Calculated properties

hydroxylated monoclinic HfO2 (-111) facet with 2.3 terminal OH and 2.3 μ-OH groups per nm², F atom (bonded to Hf of the surface) of reacted ClF3 (split into ClF2 (on Hf) and F (on Hf)), at a coverage of 0.76/nm² by HSE06 ΔSCF on r2SCAN+rVV10 geometries (remark: not checked against measurements; other products may be lower) -> F 1s core-level shift vs. the mean of the non-equivalent Cl-bonded F sites in gaseous ClF3 -4.34 eV
surface of dried amorphous SiO2, with exposed Si atoms under strain and 1.4 free OH per square nanometre, F atom (bonded to Hf; one of 3 alike) of intact adsorbed HfF4, at a coverage of 0.69/nm² by PBEsol ΔSCF on r2SCAN+rVV10 geometries (remark: not checked against measurements; one small patch, and a learned potential made the glass; the surface is metastable, as it has a lower form; partly dissociated, with a bond stretched by over 18%; at best metastable, as a reacted form is lower) -> F 1s core-level shift with respect to Hf-bound F in gaseous HfF4 -1.75 eV
tetragonal rutile SnO2, vacancy–F defect pair (V(O)–F(O)), charge +1, atom: F with 3 Sn at 2.07 to 2.27 Å, part of the defect by r2SCAN ΔSCF (remark: such values missed their lab check, which had only other elements) -> F 1s core-level shift with respect to F_O in the +1 charge state -0.64 eV, initial-state term of ΔEB(F 1s) (reference: F on the O site, defect charge +1) -0.44 eV, final-state component of the F 1s CLS (vs. F_O with q = +1) -0.20 eV
bare RuAl(110), F atom (bonded to Mo) of intact adsorbed MoF6, coverage 1.00 per nm² by PBEsol ΔSCF on r2SCAN+rVV10 geometries (remark: not checked against measurements; partly dissociated, with a bond stretched by over 18%; at best metastable, as a reacted form is lower) -> F 1s binding energy plus the adsorbate-free surface's work function minus the 1s binding energy of F bonded to Mo in gaseous MoF6 -5.07 eV
clean (111) surface of iridium, F atom (bonded to C; one of 3 alike) of intact adsorbed CF3, at a coverage of 0.98/nm² by RPBE ΔSCF on r2SCAN+rVV10 geometries (remark: not checked against measurements) -> F 1s binding energy plus the adsorbate-free surface's work function minus the 1s binding energy of F bonded to H in gaseous HF -3.41 eV
InGaZnO4 in P2/m, F–Al defect pair (F(i)–Al(Ga)), Ga and Zn ordered in rows, charge -1, atom: F with 1 Al at 1.82 Å, 2 Zn at 2.00 Å and 2 O at 2.27 Å, part of the defect by PBEsol ΔSCF on r2SCAN geometries (remark: such values missed their lab check, which had only other elements) -> F 1s core-level shift with respect to F_O in the +1 charge state -1.58 eV
clean (0001) surface of ruthenium, F atom (bonded to S; one of 2 alike) of intact adsorbed SF4, at a coverage of 0.99/nm² by RPBE ΔSCF on r2SCAN+rVV10 geometries (remark: not checked against measurements; at best metastable, as a reacted form is lower) -> ΔEB(F 1s) vs. SF4(g) (F bound to S, 1.56 Å from its heavy neighbor) after adding the work function Φ of the adsorbate-free surface -5.51 eV
clean (111) surface of copper, F atom (bonded to Ge) of intact adsorbed GeF4, at a coverage of 1.14/nm² by r2SCAN ΔSCF on r2SCAN+rVV10 geometries (remark: not checked against measurements; at best metastable, as a reacted form is lower) -> F 1s binding energy plus the adsorbate-free surface's work function minus the 1s binding energy of F bonded to Ge in gaseous GeF4 -5.02 eV, initial-state contribution to the F 1s core-level shift relative to F bonded to Ge in gas-phase GeF4, with the work function of the adsorbate-free surface added -2.34 eV, final-state component ΔE_final of the F 1s shift from F bonded to Ge in GeF4 gas, after addition of the work function of the surface without adsorbate -2.68 eV
Si-I, F–Al defect pair (F(i)–Al(Si)), charge 0, atom: F with 1 Si at 1.69 Å and 1 Al at 1.79 Å, part of the defect by HSE06 ΔSCF on r2SCAN geometries (remark: such values missed their lab check, which had only other elements; one k-point can split like atoms by about 0.3 eV) -> ΔEB(F 1s) relative to F_i (q = +1) -0.69 eV
wurtzite GaN in P63mc, F on N's site next to P on N's site, charge +2, atom: F with 4 Ga at 2.17 to 2.24 Å, part of the defect by HSE06 ΔSCF on r2SCAN geometries (remark: such values missed their lab check, which had only other elements) -> F 1s core-level shift with respect to F_N in the +2 charge state -0.11 eV
pristine C54 TiSi2(001), F atom (in C4F3; bonded to C; one of 3 alike) of reacted hexafluorobutadiene (split into C4F3 (on Si and Ti) and 3 × F (on Ti)), at a coverage of 0.64/nm² by r2SCAN ΔSCF on r2SCAN+rVV10 geometries (remark: not checked against measurements; the thin slab distorts; the surface is metastable, as it has a lower form; other products may be lower) -> ΔEB(F 1s) vs. C4F6(g) (F bound to C, 1.31 Å from its heavy neighbor) after adding the work function Φ of the adsorbate-free surface -4.85 eV, initial-state part of the F 1s shift (relative to F bonded to C in gaseous C4F6, 1.31 Å from its heavy neighbour, after adding the adsorbate-free surface's work function) -1.89 eV, final-state (screening) part of the F 1s shift (relative to F bonded to C in gaseous C4F6, 1.31 Å from its heavy neighbour, after adding the adsorbate-free surface's work function) -2.96 eV
diamond-cubic Ge in Fd-3m, Sn on Ge's site next to interstitial F, at the measured lattice, charge -1, atom: F with 1 Sn at 2.33 Å and 9 Ge at 2.47 to 2.94 Å, part of the defect by HSE06 ΔSCF on r2SCAN geometries (remark: such values missed their lab check, which had only other elements; one k-point can split like atoms by about 0.3 eV) -> ΔEB(F 1s) relative to F_i (q = -1) 0.18 eV
bare NiSi (010) substrate (Pnma axes, b < a, c), F atom (bonded to W, and to Si of the surface; F-W 2.25 Å, F-surface Si 1.68 Å) of intact adsorbed WF6, at a coverage of 0.89/nm² by PBEsol ΔSCF on r2SCAN+rVV10 geometries (remark: not checked against measurements; the thin slab distorts; the surface is metastable, as it has a lower form; partly dissociated, with a bond stretched by over 18%; at best metastable, as a reacted form is lower) -> F 1s binding energy plus the adsorbate-free surface's work function minus the 1s binding energy of F bonded to W in gaseous WF6 -2.58 eV
clean (0001)-oriented α-Al2O3 surface, F atom (in F4W; bonded to W; one of 3 alike) of reacted WF6 (split into F4W (on Al and O) and 2 × F (on Al)), at a coverage of 0.73/nm² by PBEsol ΔSCF on r2SCAN+rVV10 geometries (remark: not checked against measurements; other products may be lower; less sure, as electrons probably drifted into a level that the hole pulls down) -> F 1s core-level shift with respect to W-bound F in gaseous WF6 -2.86 eV
clean (0001) surface of cobalt, F atom (bonded to 3 Co of the surface) of the adsorbed product of the step MoF6 → MoF5* + F*, at a coverage of 1.19/nm² by r2SCAN ΔSCF on r2SCAN+rVV10 geometries (remark: not checked against measurements; the product may have lower forms) -> F 1s binding energy plus the adsorbate-free surface's work function minus the 1s binding energy of F bonded to Mo in gaseous MoF6 -4.40 eV, initial-state contribution to the F 1s core-level shift relative to F bonded to Mo in gas-phase MoF6, with the work function of the adsorbate-free surface added -1.57 eV, final-state component ΔE_final of the F 1s shift from F bonded to Mo in MoF6 gas, after addition of the work function of the surface without adsorbate -2.83 eV
4H-SiC, F–B defect pair (F(i)–B(Si)), 4H polytype, charge 0, on the Si site with 4 C at 1.89 to 1.90 Å, atom: F with 1 C at 1.49 Å and 1 B at 1.52 Å, part of the defect by r2SCAN ΔSCF (remark: such values missed their lab check, which had only other elements) -> F 1s core-level shift with respect to F_C in the +1 charge state -0.42 eV, initial-state term of ΔEB(F 1s) (reference: F on the C site, defect charge +1) -0.29 eV, final-state component of the F 1s CLS (vs. F_C with q = +1) -0.13 eV
O(2×1)/Mo(110) with threefold-hollow adsorption at θ_O = 0.5, F atom (bonded to C; one of 3 alike) of intact adsorbed CF3COOH, at a coverage of 0.89/nm² by RPBE ΔSCF on r2SCAN+rVV10 geometries (remark: not checked against measurements; at best metastable, as a reacted form is lower) -> F 1s binding energy plus the adsorbate-free surface's work function minus the 1s binding energy of F bonded to C in gaseous CF3COOH -1.30 eV
clean (110) surface of tungsten, F atom (in F5Mo; bonded to Mo) of the adsorbed product of the step MoF6 → MoF5* + F*, at a coverage of 0.88/nm² by PBEsol ΔSCF on r2SCAN+rVV10 geometries (remark: not checked against measurements; the product may have lower forms) -> F 1s binding energy plus the adsorbate-free surface's work function minus the 1s binding energy of F bonded to Mo in gaseous MoF6 -5.35 eV
β-Si3N4(0001) with 6.0 OH and 6.0 NH per nm², F atom (bonded to N of the surface; accepting an H bond from O) of reacted F2 (split into HF (with H from the slab, with no bond to the surface) and F (on N)), coverage 0.67 per nm² by PBEsol ΔSCF on r2SCAN+rVV10 geometries (remark: not checked against measurements; the surface is metastable, as it has a lower form; other products may be lower; less sure, as electrons probably drifted into a level that the hole pulls down) -> F 1s XPS chemical shift referenced to the F-bonded F atom of gas-phase F2 -5.03 eV
clean TiN(100) slab, F atom (bonded to Mo; 3.9 Å above the adsorbate-free surface's top heavy atom) of intact adsorbed MoF6, at a coverage of 0.86/nm² by r2SCAN ΔSCF on r2SCAN+rVV10 geometries (remark: not checked against measurements) -> F 1s binding energy plus the adsorbate-free surface's work function minus the 1s binding energy of F bonded to Mo in gaseous MoF6 -7.69 eV, initial-state contribution to the F 1s core-level shift relative to F bonded to Mo in gas-phase MoF6, with the work function of the adsorbate-free surface added -5.20 eV, final-state component ΔE_final of the F 1s shift from F bonded to Mo in MoF6 gas, after addition of the work function of the surface without adsorbate -2.49 eV
(100)-oriented Si0.5Ge0.5 in the 2×1 dimer reconstruction with one chemisorbed H at every dimer atom, F atom (in C4F6; bonded to C; F-C 1.34 Å; one of 3 alike) of reacted hexafluorobutadiene (inserted into a surface Ge-Si bond), at a coverage of 0.82/nm² by PBEsol ΔSCF on r2SCAN+rVV10 geometries (remark: not checked against measurements; one random arrangement of the alloy; other products may be lower) -> shift in fluorine 1s binding energy from that of fluorine bonded to carbon at a distance of 1.35 Å in C4F6 vapour -1.70 eV
baddeleyite (ZrO2), vacancy–F defect pair (V(Zr)–F(O)), charge -3, on the O site with 3 Zr at 2.05 to 2.16 Å, atom: F with 2 Zr at 2.08 to 2.18 Å and 2 O at 2.52 to 2.69 Å, part of the defect by PBEsol ΔSCF on r2SCAN geometries (remark: such values missed their lab check, which had only other elements) -> F 1s core-level shift with respect to F_O in the +1 charge state -1.76 eV
molybdenite (MoS2) in P6_3/mmc, N–F defect pair (N(S)–F(S)), 2H polytype, at the measured lattice, charge 0, atom: F with 3 Mo at 2.27 Å and 1 N at 2.41 Å, part of the defect by HSE06 ΔSCF on r2SCAN geometries (remark: such values missed their lab check, which had only other elements) -> F 1s core-level shift with respect to F_S in the -1 charge state 1.27 eV